Calculated properties

Crystal  Case  Method  Remark  Result
S substituting for Co at the Σ11 (113)[1-10] symmetric tilt grain boundary in fluorite CoSi2  substituting for Co 3.6 Å from the boundary plane, one solute atom per 0.94 nm²  r2SCAN  not checked against measurements  segregation energy E_seg (zero: solute substituting in bulk CoSi₂, negative: bound) 0.66 eV
Mn substituting for Si at the coincidence interface of Si-terminated CoSi2(111) with N-terminated WC-type TaN(0001)  one solute atom per 0.86 nm², matched at 7:12 surface cells, rotated by 10.9°, TaN strained by -2.2% and -2.2%  PBEsol  not checked against measurements; an idealized interface, with no sites tried inside the TaN; a lower structure may exist; the clean interface may be only metastable  solute segregation energy to the energetically preferred site from a substitutional site in bulk CoSi₂ (negative if bound) -0.59 eV
As substitution for Si at the Si-terminated CoSi₂(111) ∥ bcc Ta(110) CSL interface  one solute atom per 1.22 nm², matched at 5:8 surface cells, rotated by 24.7°, Ta strained by 0.5% and -1.5%  PBEsol  not checked against measurements; an idealized interface, with no sites tried inside the Ta  solute segregation energy to the energetically preferred site from a substitutional site in bulk CoSi₂ (negative if bound) -0.33 eV
Mn substituting for Co at the coincidence interface of Si-terminated CoSi2(111) with N-terminated wurtzite AlN(000-1)  substituting on the most open Co site, one solute atom per 1.10 nm², matched at 9:13 surface cells, rotated by 13.9°, AlN strained by 0.7% and 0.7%  r2SCAN  not checked against measurements; an idealized interface, with no sites tried inside the AlN  segregation energy E_seg (zero: solute substituting in bulk CoSi₂, negative: bound) -0.63 eV